| crystal | space group | method | remark | result |
|---|---|---|---|---|
| Mg4BeGa4 | C2/m | r²SCAN | - | computed band gap 0.0 eV |
| GeMoO5 | P4/n | r2SCAN+U+rVV10 | - | net magnetic moment 0.0 μB/atom |
| CuHg2GaTe4 | I-42m | HSE | - | computed band gap 0.6 eV |
| CuGe7V8O32 | Cm | HSE | the magnetic order is undecided | largest atomic moment 0.81 μB; magnetisation 0.03 T; lead of parallel spins over the best other order -6 meV per magnetic atom |
| HgZnSi2As4 | I-4 | r2SCAN+rVV10 | - | volume 22 Å³/atom |
| Cs8(NO2)(N3)7 | Pmm2 | r²SCAN | - | shear modulus 6 GPa; Young's modulus 17 GPa |
| Ba4P2S | Pnma | HSE | - | computed least direct gap 1.63 eV |
| Zr2ON2 | C2/c | GGA-PBEsol | - | shear modulus 86 GPa; Young's modulus 226 GPa |
| (11-21)-oriented AlSb surface | P63mc | r²SCAN | may be polar | surface energy 0.8 J/m2 |
| (203)-oriented BaSrScGaSnO3 surface | P4/nmm | r²SCAN | - | work function 2.5 eV |
| V3WO8 | Cmmm | r²SCAN | - | volume 10 Å³/atom |
| (01-11)-oriented Pt3AgSn4 surface | P-3m1 | r²SCAN | - | work function 4.4 eV |
| YPdCu4 | F-43m | r²SCAN | - | density 8.67 g/cm³; energy above competing phases -19 meV/atom; cohesive energy 4.32 eV/atom; states at Fermi level 0.65 per eV per atom |
| V2Ga5 | P4/mbm | r2SCAN+rVV10 | - | net magnetic moment 0.0 μB/atom |
| Cs2AgI3 | Pnma | HSE | - | computed least direct gap 3.82 eV |
| RaZn3O4 | P2/c | r2SCAN+rVV10 | - | formation energy -1.9 eV/atom |